Calculated properties

Within vdW-DF-C09, STeW (#1) (remark: doubtful: it includes the strain energy of another functional's geometry) is found to have an energy relative to the R3m ordering with 40% unlike pairs of -36.21 meV/atom.